Computed values

- WReCo2P2 (space group Pmn21), (100) surface, 5.7 Å film: PBEsol (remark: doubtful: the average over energy may be far from the value at the Fermi level itself, and can even change the other way) density of states N(E) averaged over approximately EF ± 0.2 eV 0.911 states/eV per atom
- magnesium metasilicate (MgSiO3) (space group C2/m, no. 12): MACE-MPA-0 (machine-learned potential) frequency of the lowest Γ-point optical mode (negative values denote imaginary frequencies) 163.4 cm⁻¹
- LiCu (space group P4/mmm, no. 123): LDA ρλ figure of merit for c-axis transport 8.923 10⁻¹⁶ Ω m²
- KSbP2S7 (space group C2), neutral P vacancy, 33-atom cell: PBE cell spin magnetic moment 1 Bohr magnetons, largest local spin magnetic moment μ_spin 0.192 Bohr magnetons
- SrZn2N2 (space group P-3m1, no. 164), (11-20) surface plane, 5.4 Å thick film: LDA (remark: doubtful: it includes the strain energy of another functional's geometry) surface energy per unit area 1.37 J/m^2
- In (space group I4/mmm): r2SCAN calculated density 7.252 g cm⁻³, mean nearest-neighbour distance 3.313 Å, min. internuclear distance 3.313 Å [experiment: density 7.31 g/cm³ (face-centred tetragonal, 293 K)]
- Na3Sn, (100) slab, slab thickness of about 10 Å: r2SCAN+D3(BJ)+SOC density of states N(E) averaged over approximately EF ± 0.2 eV 0.537 states/eV per atom
- ordered GaTe0.5Se0.5 (space group R3m, no. 160), two-dimensional structure, 2-layer slab: HSE06@PBE (remark: doubtful) electron affinity χ 3.59 eV